compound & space group & case & method & remark & result \\
\hline
low-cristobalite SiO$_2$(101) (single-silanol coverage: 4.9 nm⁻²) & - & loss peak (mostly the bend of OH bonded to Hf and Si) in the infrared difference spectrum (after less before, reacting groups only, field normal to the surface, 20 cm-1 line width) of the step O-HfBr3* + H2O → O-HfBr2(OH)* + HBr (earlier: HfBr4 binds at O-H and loses Br as HBr), in-plane cell area of 1.6 nm² & r2SCAN+rVV10 & not checked against measurements; the product may have lower forms & magnitude of the negative IR difference peak per cell, as the intensity of one line of equal height 130 km/mol \\
RC for gas-phase oxidative addition of CH$_3$OH at Ir(Me-amd)(CO)$_2$ (→ IrH(Me-amd)(CH$_3$O)(CO)$_2$) & - & singlet; Me-amd: N,N'-dimethylacetamidinate & ωB97X-D3(BJ) & - & O–H distance (bond broken in the reaction) 0.97 Å; Mayer bond index of the O-H bond that the reaction cleaves 0.90; r(Ir–O) for the bond made in the reaction 3.37 Å; Mayer bond order of the Ir–O bond formed in the reaction 0.00; r(Ir–H) for the bond made in the reaction 2.45 Å; Mayer bond order of the Ir–H bond formed in the reaction 0.11 \\
short-circuited capacitor of tetragonal P4mm PbZr$_{0.5}$Ti$_{0.5}$O$_3$(001) with O-terminated RuO$_2$(101) electrodes & - & 11 cation planes thick, ending in (Zr,Ti)O2, ordered alloy, rutile RuO2 strained to fit the film, abrupt single-domain model, planes counted from the interface that the polarization points away from & r2SCAN+rVV10 & not checked against measurements; the electrode is strained by up to 5.5%; an electrode reconstructed & out-of-plane polar displacement of cations relative to anions in cation layer 7 0.27 Å; out-of-plane polar displacement of cations relative to anions in cation layer 8 0.35 Å; out-of-plane polar displacement of cations relative to anions in cation layer 9 0.29 Å; out-of-plane polar displacement of cations relative to anions in cation layer 10 0.32 Å; out-of-plane polar displacement of cations relative to anions in cation layer 11 0.18 Å \\
reaction SiH3Cl* → SiH3* + Cl* on Si-terminated tetragonal MoSi2(112) precovered with 3.6 (Cp) per nm² & - & in-plane cell area 1.65 nm² & r2SCAN+rVV10//rev-vdW-DF2 & not checked against measurements; the layer rearranges into a higher form than its reference, and a lower one may exist; the search may have missed a lower arrangement of the layer & reaction energy with each species adsorbed separately -0.50 eV \\
dissociation of adsorbed CH$_3$CCH into adsorbed CH$_2$CCH and H on Si/Ti-terminated C54 TiSi$_2$(131) (a < b < c setting) & - & - & optB88-vdW//rev-vdW-DF2 & not checked against measurements & reaction energy with each species adsorbed separately 0.22 eV \\
Si(110) with a monolayer of hydrogen (one H bound to each top Si) & - & reaction Si-H* + InMe3 → Si-InMe2* + CH4 (ligand exchange on a hydrogen-ended surface), in-plane supercell area of 1.25 nm² & transition-state theory on HSE06-D3(BJ)//r2SCAN+rVV10 & not checked against measurements & log10 surface reaction rate constant (s⁻¹, from the adsorbed state, 300 °C) 1.4; log10 surface reaction rate constant (s⁻¹, from the adsorbed state, 400 °C) 3.0 \\
defect complex of C_O and F near the interface of amorphous SiO$_2$ on amorphous InGaZnO$_4$ & - & 1.7 Å into the a-InGaZnO$_4$ from interface 1 & r2SCAN & one site in one model; one charge is only metastable; the glass itself may hold the carrier; the passivant doesn't stay bonded at the defect; includes a wider rearrangement of the stack; the same calculation in HSE06 missed its lab check & +1/0 trap level above the valence band edge of amorphous InGaZnO$_4$ 1.72 eV; 0/-1 trap level above the valence band edge of amorphous InGaZnO$_4$ 1.77 eV \\
Sn interface diffusion at the Cu(111) ∥ α-Al$_2$O$_3$(0001) CSL interface (Al-terminated) & - & 13:4 coincidence cell, rotation angle 13.9°, Al$_2$O$_3$ strained by -4.2% and -4.2% & PBEsol & the same calculation in r2SCAN missed its lab check; an idealized interface; the cell's two interfaces act on each other across the thin layer & ΔE$_{sub}$ of Sn relative to the most stable Sn state there 0.25 eV \\
the gas-phase dissociation BH2(NiPr2) → BH2 + NiPr2 & - & - & CCSD(T)//ωB97X-D3(BJ) & not checked against measurements & 0 K bond dissociation energy 5.59 eV \\
Nb3Al & Pm-3n & free-standing 1.24 nm thick (100) film, 9 atomic layers, both faces Al/Nb-terminated & PBEsol on rescaled r2SCAN geometries & functionals differ widely on its moments & largest local magnetic moment on any atom 0.00 μB \\
initially bare Mo(110), then modified (added N: 7.2 per nm²) & - & recoil ejection of MoN from the surface, kick along the outward normal to the group MoN as a whole with ligands that it shared with its neighbours, which has 10 Mo-Mo, 1 Mo-N and 2 N-Mo bonds to the surface and whose Mo lies 1.01 Å below the highest atom, 0.84 nm² cell at 0 K, one trajectory after a recoil of 16.71 eV, the departing fragment being the kicked atoms with any ligands that hung on them, less any that have broken away & r2SCAN molecular dynamics & - & rise of the leaving fragment at t = 9.68 fs 0.51 Å; rise of the leaving fragment at t = 20.18 fs 1.02 Å; rise of the leaving fragment at t = 31.38 fs 1.51 Å; rise of the leaving fragment at t = 45.46 fs 2.04 Å; rise of the leaving fragment at t = 60.74 fs 2.54 Å; rise of the leaving fragment at t = 76.95 fs 3.06 Å \\
pristine (101) facet of anatase TiO$_2$ & - & C atom (bonded to 3 H and C; one of 3 alike) of intact adsorbed GaEt3, adsorbed at an areal density of 0.86/nm² & r2SCAN on r2SCAN+rVV10 geometries & - & ground-state QTAIM charge of C -0.01 e; Bader charge of C with the core hole (hole charge included) -1.11 e; Bader electron gain ΔN of the adsorbate in response to core ionization (overestimates the transferred charge) 0.11; range of initial-state C 1s core-level shifts among like atoms (max − min) 0.38 eV \\
reaction Ni(iPr-amd)2* → Ni(CH3CH(CH2)NC(CH3)NCH(CH3)CH3)(iPr-amd)* + H* on Ni/Si-terminated NiSi(010) (axes b < a < c) & - & iPr-amd: N,N'-diisopropylacetamidinate & rev-vdW-DF2 & this method missed its lab check; the surface itself rearranges & transition-state energy relative to the adsorbed reactant 1.15 eV; apparent activation barrier, referenced to the gas-phase reactant -2.51 eV \\
the intermediate in the aqueous oxidation of the Si-H bond of Si(OH)3-H by H2SO5 & - & 3 further explicit waters, etchant at 1 mol/L, its parts already together, multistep oxidation; at this point: adduct & ωB97M-V/SMD//B3LYP-D4 & - & Wiberg bond index of the Si–H bond to the leaving group 0.80; partial charge on the central Si from IAO population analysis 1.64 e; leaving-hydrogen IAO charge -0.23 e \\
gallium(III) nitride & - & boron-manganese pair (B$_{\mathrm{Ga}}$–Mn$_{\mathrm{Ga}}$), charge 0, spin 2, about C1 symmetry, nucleus: Mn with 4 N at 1.98 to 2.00 Å, part of the defect and with the most spin & PBEsol on HSE06 geometries & - & Voronoi spin population of the atom 3.583 electrons \\
amorphous In-Ga-Zn oxide (In:Ga:Zn = 1:4:1) & - & O atom (bonded to 2 Ga and 1 Zn; 2.94 Å from the defect) at an O vacancy holding one H (charge -1; as H on metal; the missing O was bonded to 1 In, 2 Ga and 1 Zn; nearest metals Zn at 2.1 Å, In at 2.2 Å, Ga at 2.2 Å, Ga at 2.8 Å and Zn at 3.1 Å) & LAK on r2SCAN geometries & such values missed their lab check; a learned potential made the glass; it may ionize in a larger cell; metals trap two of the electrons, and in HSE06 such forms are almost never as stable as charge +1 & ¹⁷O C_Q 4.50 MHz \\
amorphous Zr$_2$Al$_2$O$_7$ with one added Sn atom & - & q = +3 e, Fermi level in mid-gap, arithmetic mean over the global-minimum sites of the cells & r2SCAN+rVV10 on r2SCAN geometries & not checked against measurements; a learned potential made the glass & solution energy with bulk tin as the reference state 1.72 eV; solution energy relative to a free Sn atom -1.67 eV \\
h-boron nitride & - & magnesium-nitrogen pair (Mg$_{\mathrm{B}}$–N$_{\mathrm{B}}$), at the measured lattice, charge +2, spin 1/2, about C1 symmetry, nucleus: N with 3 N at 1.27 to 1.36 Å, part of the defect, 4.04 Å from the atom with the most spin & r2SCAN on HSE06 geometries & in a test radical the isotropic part was over 25% off the all-electron value & isotropic hyperfine parameter A$_{iso}$ of ¹⁴N -0.52 MHz; dipolar hyperfine coupling T of ¹⁴N (A∥ = A$_{iso}$ + 2T) -0.43 MHz \\
cadmium telluride & - & ruthenium dopant on a cadmium site (Ru$_{\mathrm{Cd}}$), total spin moment of 1 μB in the +1 charge state and 2 μB in the 0 charge state, with a metastable structure in the 0 charge state & HSE06 & - & (0/+) thermodynamic transition level above the valence band edge 0.57 eV; (0/+) thermodynamic transition level below the conduction band edge 0.94 eV \\
aqueous-phase Si–N bond scission in the SiCN cluster model Si(CH$_3$)(NH$_2$)$_2$-NHSiH$_3$ by HO$_2$⁻ without O–O cleavage in the anion & - & extra explicit waters: 3, etchant: 1 M, mechanism: associative & r2SCAN-D4/SMD//B3LYP-D4 & this method missed its lab check; ωB97M-V's Si-N barriers are far below those from measured etch rates & largest free energy barrier at 25 °C measured from the reactants or any preceding minimum 59.8 kJ mol⁻¹; log10(k$_{Eyring}$/s⁻¹) per bond at 25 °C with 1 mol/L etchant 2.3 \\
gaseous SiF2ClI & - & name: chlorodifluoroiodosilane & binary-encounter-Bethe (BEB) theory on G0W0 levels//ωB97X-D3(BJ) & not checked against measurements & total electron impact ionisation cross-section at 12 eV 0.373 Å²; total electron impact ionisation cross-section at 15 eV 1.73 Å²; total electron impact ionisation cross-section at 20 eV 4.38 Å²; total electron impact ionisation cross-section at 30 eV 8.38 Å²; total electron impact ionisation cross-section at 50 eV 11.6 Å²; total electron impact ionisation cross-section at 70 eV 12.3 Å² \\
aluminum arsenide & - & silicon-vacancy pair (Si$_{\mathrm{Al}}$–Vac$_{\mathrm{As}}$), charge-state-specific ground-state geometry & r2SCAN & not checked against measurements & defect relaxation volume for q = 0 -22.4 Å3; rate of change of formation energy with (001) in-plane biaxial tensile strain at charge 0 111 meV/%; lowest slope of formation energy vs. tensile strain among defect orientations, uniaxial stress along [110], charge 0 -4 meV/%; strain sensitivity of the defect formation energy under [110] uniaxial tensile stress, signed maximum over orientations (q = 0) 114 meV/% \\
amorphous In-Ga-Zn oxide (In:Ga:Zn = 2:1:2) & - & O atom (bonded to 2 In and 1 Zn; to 2 In and 2 Zn without the defect; 1.57 Å from the defect) at interstitial H (charge -1; as a hydroxyl; nearest metals Zn at 2.6 Å, In at 2.6 Å, In at 2.9 Å, In at 2.9 Å and In at 3.0 Å) & r2SCAN & not checked against measurements; a learned potential made the glass; it may ionize in a larger cell; metals trap two of the electrons, and in HSE06 such forms are almost never as stable as charge +1; without the cell's charged background, about 0.2 eV higher per unit of positive charge; with the core hole its sign may differ & initial-state O 1s core-level shift (CLS) from the mean O binding energy in the defect-free film -0.72 eV; initial-state contribution to the O 1s binding energy shift, referenced to the same atom with no defect present -0.52 eV \\
amorphous In-Ga oxide (In:Ga = 3:1) & - & O atom (neighbours Ga at 2.02 Å (which has 5 O), In at 2.08 Å (6 O), In at 2.14 Å (6 O), In at 2.64 Å (6 O)), defect-free, quenched sample 5, 1 eV broadening, energy scale calibrated to ZnO's measured peak & r2SCAN with a full core hole & such values missed their lab check; a learned potential made the glass & leading-edge position of the O K-edge XAS at σ$_{abs}$ = 0.25 Mb 531.40 eV; O K-edge XAS centroid (528–548 eV) 538.61 eV; O K-edge XAS peak position (1st of 2 peaks) 532.7 eV; O K-edge absorption peak energy (2nd of 2 peaks) 540.1 eV \\
β-Ga2O3 & C2/m & Al on Ga's site next to interstitial Li, charge +1, on the Ga site with 6 O at 1.94 to 2.07 Å & r2SCAN & - & net Bader charge of one oxygen atom located 2.6 Å from the centre of the defect -1.38 e; net Bader charge of one oxygen atom located 2.9 Å from the centre of the defect -1.39 e; 2-atom average of the O net atomic charge (Bader) at 3.3 Å from the defect center -1.33 e; net Bader charge of one oxygen atom located 3.4 Å from the centre of the defect -1.38 e; net Bader charge of one gallium atom located 3.4 Å from the centre of the defect 1.89 e; net Bader charge of one oxygen atom located 3.5 Å from the centre of the defect -1.29 e \\
bixbyite indium(III) oxide & Ia-3 & hafnium-magnesium pair (Hf$_{\mathrm{In}}$–Mg$_{\mathrm{In}}$), charge 0, on the In site with 6 O at 2.13 to 2.23 Å and the In site with 6 O at 2.18 Å, atom: Mg with 6 O at 2.11 to 2.25 Å, part of the defect & r2SCAN & - & Mg Bader charge q (ground state) 1.70 e \\
interstitial H in amorphous In-W oxide (In:W = 14:1) & - & mean over sites & HSE06 & a learned potential made the glass; not checked against measurements; some of its traps are shallow in r2SCAN, and may ionise in a larger cell & E$_{rel}$ of OH next to two trapped electrons (charge -1, hydride taken as zero) -0.64 eV \\
cassiterite (stannic oxide) & - & nitrogen-zinc pair (N$_{\mathrm{O}}$–Zn$_{\mathrm{Sn}}$), charge +2, spin 1/2, about C1 symmetry, nucleus: Sn with 6 O at 1.99 to 2.26 Å, 3.17 Å from the atom with the most spin & HSE06 & the isotropic part lacks core polarization & smallest-magnitude ¹¹⁹Sn A-tensor principal component -154 MHz; ¹¹⁹Sn hyperfine A-tensor eigenvalue with the second-largest absolute value -155 MHz; largest-magnitude principal value of the ¹¹⁹Sn hyperfine tensor -204 MHz \\
amorphous HfAl$_2$O$_5$ with one added Co atom & - & q = +1 e, Fermi level in mid-gap, arithmetic mean over the global-minimum sites of the cells & r2SCAN & not checked against measurements; a learned potential made the glass & solution energy with bulk cobalt as the reference state 0.93 eV; solution energy relative to a free Co atom -3.70 eV \\
unpassivated GaSb(110) surface & - & etch step (*Sb)2(*SbH)GaBr → the surface without it + GaBr(g) (GaBr leaving; once the site has reacted with 1 HBr), surface area of 1.58 nm² per cell & r2SCAN+rVV10 & not checked against measurements & energy of reaction with the products at infinite separation 2.22 eV; energy to desorb the gaseous product 1.14 eV \\
single hafnium adatom at an A-type step, with its square microfacet, on Pd(111) & - & - & PBEsol & the same calculation in r2SCAN+rVV10 missed its lab check on metal adatoms; one such structure, met by chance & adsorption energy from the free atom, once it has entered or rearranged the surface -10.095 eV \\
the gas-phase protolysis Ta(CH3)3Cl2 + CH3SH → Ta(CH3S)(CH3)3Cl + HCl & - & - & CCSD(T)//ωB97X-D3(BJ) & the same calculation in ωB97M-V missed its lab check on activation energies; its basis overbinds saddles with such heavy atoms, so the barrier is probably too low & ΔH‡(298 K) relative to separated reactants on the singlet surface 74.9 kJ mol⁻¹ \\